PET-OMat-S (machine-learned potential) run on CoNi2PtSi2 (P3m1) finished: elastic constant C44 = 54.48 GPa, Poisson's ratio (Hill average) = 0.376, longitudinal speed of sound in a polycrystal = 5.349 km/s, transverse speed of sound in a polycrystal = 2.384 km/s, elastic Debye temperature = 351.8 K
DFT-PBE run on stannic chloride (P2/c), using the ZrCl4 cell parameters finished: calculated smallest direct gap = 2.117 eV
DFT (LDA) run on BiC2Nb (R3m) (remark: without LO-TO splitting) finished: top optical phonon = 726 cm-1
DFT (r2SCAN) run on Ba2InSe5Y (Cmc21), under biaxial strain of +1.5% in the (001) plane finished: hole mass (harmonic mean over directions) = 0.577 m_e, energy relative to the unstrained cell = 2.451 meV/atom, mean in-plane stress, positive in tension = 0.903 GPa